Simulation summary

Q: What does DFT (r2SCAN) give for substitutional niobium on the zirconium site complexed with substitutional silicon on the zirconium site in baddeleyite (ZrO2) (charge 0, C1 symmetry, local vibrational mode: the 2nd highest of 2, mainly a stretch of O-Si) (remark: its lab check passed, but had no case like this)?
A: The isotope shift of the harmonic wavenumber (³⁰Si in place of ²⁸Si at the defect's Si) is -7.4 cm-1 and the isotope shift of the harmonic wavenumber (¹⁸O in place of ¹⁶O at an O 1.65 Å from the defect's Si) is -30.0 cm-1.

Task: estimate the hybrid DFT (HSE06) result for V_O filled by one H in amorphous InGaZnO4 (cooling rate = 270 K/ps) (Fermi level at Ec, μ referenced to ½E[O2] and ½E[H2]) (remark: a learned potential made the glass; not checked against measurements; some of its traps are shallow in r2SCAN, and may ionise in a larger cell; at some sites another trap is over 1 eV lower).
Answer: standard deviation over sites of the formation energy (charge -1) 0.56 eV

Task: estimate the PBEsol on r2SCAN+rVV10 geometries result for an isolated slab of 10 cation layers cleaved from bulk rutile GeO2 (P42/mnm) along the (001) plane (2×2 in-plane cell, uptake of 4 H2O per face per 78 Å²) (remark: the same calculation in r2SCAN+rVV10 missed its lab check).
Answer: surface energy (mean of both faces, relative to the crystal and free H2O at 0 K) 0.46 J/m² and energy change from the bare film (per H2O taken up, negative if favorable) -2.050 eV

Task: estimate the PBEsol + Kubo-Greenwood result for randomly distributed Ag_Al substitutional defects in Al3Sc (Pm-3m) (8% of Al sites, equivalent to 5.8 per 100 total lattice sites, no thermal vibrations, isotropic average).
Answer: residual resistivity 33.6 μΩ cm and residual resistivity per defect concentration 5.8 μΩ cm per % of sites

Task: estimate the r2SCAN+rVV10 result for the reaction Si-O + HBr → Si-Br + H-O of one molecule with one Si-O bond in amorphous SiO2 of ordinary density, built by bond switching (at one 1.61 Å bond picked as typical, with the attacked Si bonded to 4 O, and the leaving O to 2 Si at an angle of 146° to the bond, before the molecule comes) (remark: the glass is a bond-switching model).
Answer: Bader charge of the attacked Si 3.27 e and Bader charge of the leaving O -1.63 e

Task: estimate the DFT (r2SCAN) result for Ti migration by the vacancy mechanism in Ag (Fm-3m) (on Ag's site, paired with a vacancy of Ag).
Answer: Bader charge of Ti (in the lowest state) 1.33 e, magnetic moment of Ti (in the lowest state) 1.41 μB, relaxation volume (in the lowest state) -5.1 Å³ and shortest Ti-Ag distance (in the lowest state) 2.88 Å

Q: What does PBE0-D3(BJ)//ωB97X-D3(BJ) give for the product complex of the gas-phase protolysis Hf(CH3O)4 + PH3 → Hf(CH3O)3(PH2) + CH3OH (singlet) (remark: not checked against measurements)?
A: The enthalpy at 298 K relative to the separated reactants is 49.6 kJ/mol.

Task: estimate the LDA on r2SCAN+rVV10 geometries result for an isolated slab of 6 cation layers cleaved from bulk rutile TiO2 (P42/mnm) along the (110) plane (2×1 cell, bare, 2 In on Ti sites and 1 O vacancy per 38 Å² cell, dopants in the outermost cation layer) (remark: not checked against measurements).
Answer: solution energy (taking up bixbyite In2O3 and giving off rutile TiO2) 0.834 eV per In and change on doping in the vacuum-level step (face near the dopants minus far face) -0.42 eV

Q: What does optB86b-vdW on r2SCAN geometries give for vacancy-mediated migration of cadmium in WSi2 (I4/mmm) (substituting for Si, as a complex with a vacant Si site) (remark: not checked against measurements; activation energies built on it missed their lab check)?
A: The migration barrier (within the (001) plane) is 0.75 eV, the upper bound on the migration barrier (in all three dimensions) is 1.41 eV and the top of the highest hop in which the guest moves (above the lowest guest-vacancy pair) is 0.47 eV.

Q: What does rev-vdW-DF2 with HSE06 band edges give for manganese at an interstitial site in cubic BAs (F-43m) (Δμi = 0 for all elements, relative to the elemental phases) (remark: a lower state may be missing; not checked against measurements)?
A: The formation energy with Fermi level in mid gap is 3.47 eV and the most stable charge with Fermi level in mid gap is 0.00 e.

Task: estimate the DFT (r2SCAN) result for an O atom (bonded to 2 In, 1 Ga and 1 Zn at 1.87 to 2.21 Å) in amorphous mixed oxide of indium, gallium and zinc in the atomic proportions 2:1:3 (non-defective cell, melt-quench realization 3) (remark: such values missed their lab check; a learned potential made the glass; the sign means little, as η is near 1).
Answer: quadrupole coupling C_Q of ¹⁷O 1.70 MHz and field-gradient asymmetry η 0.93

Q: What does DFT (r2SCAN) give for a substitutional molybdenum impurity in cubic diamond (C) (lowest-energy structure taken separately for each charge)?
A: The transition level above valence band (0/-1) is 3.53 eV, the pressure coefficient of the transition level's height above the valence band (0/-1) is 1 meV/GPa and the pressure coefficient of the transition level's depth below the conduction band (0/-1) is 4 meV/GPa.